Simulation summary

r2SCAN meta-GGA run on BaMgZnGa2 (C2, #5) finished: mass per unit volume = 5.136 g/cc, average nearest-neighbour interatomic distance = 2.812 Å, unit cell dimension a = 6.508 Å, unit-cell edge length b = 19.53 Å, unit-cell parameter c = 6.462 Å, β (conventional cell) = 120.0 deg
r2SCAN meta-GGA run on PtGe2SeTe2 (Imm2, #44) finished: mass per unit volume = 7.345 g/cc, average nearest-neighbour interatomic distance = 2.569 Å, unit cell dimension a = 4.470 Å, unit-cell edge length b = 16.34 Å, unit-cell parameter c = 4.175 Å, average distance from the Pt site to its 6 nearest neighbors = 2.946 Å
r2SCAN meta-GGA run on ScPt2Cu (P4/mmm, #123) finished: mass per unit volume = 13.69 g/cc, average nearest-neighbour interatomic distance = 2.743 Å, unit cell dimension a = 4.032 Å, unit-cell parameter c = 3.720 Å, average distance from the Cu site to its 12 nearest neighbors = 2.779 Å
r2SCAN meta-GGA run on ZnRhTe (F-43m, #216), +1.2% (110) biaxial strain finished: mass per unit volume = 8.477 g/cc, average nearest-neighbour interatomic distance = 2.652 Å, shortest Rh–neighbor distance in the first coordination shell = 2.651 Å, maximum first-shell Rh–neighbour separation r_max = 2.670 Å, strain perpendicular to the (110) plane = -1.698 %